DFT results

According to r2SCAN, a dilute P solute in Pt5Se4 (P21/c) (remark: it replaces Se) has a solution energy at the solubility limit of 0.27 eV and a volume change of the host lattice of -4.3 Å³ per solute atom.
According to r2SCAN with HSE06 band edges, N_O in Bi4Ge3O12 (I-43d) has an E_ZPL (electron capture, initial charge 0) of 3.27 eV, a reorganization energy for electron capture by the q = 0 defect of 1.09 eV, an average vibrational quantum for electron capture by a centre of charge 0 of 47 meV, a S (Huang–Rhys, lower bound) for e⁻ capture at q = 0 of 23.5, a classical electron capture barrier ΔE_b (initial charge 0) of 1.08 eV and a PL band maximum ħω_max for radiative capture of a CBM electron in charge state 0 of 2.18 eV.
According to r2SCAN with HSE06 band edges, Ge_Ca in CaGe4O9 (C2) (in the growth limit that most favours this defect) has a formation energy (E_F = E_g/2) of 1.41 eV.
At the HSE06 level, Bi vacancy in BiInO3 (Pnma) (remark: further charges may be stable; The perfect crystal gains by a distortion that a defect or a carrier set off in another calculation, so it is probably unstable at 0 K, and these numbers are for the undistorted form) shows a (+1/-1) transition level above the valence band of 0.76 eV, a (+1/-1) transition level below the conduction band of 2.93 eV, a (-1/-3) transition level above the valence band of 0.86 eV and a (-1/-3) transition level below the conduction band of 2.83 eV.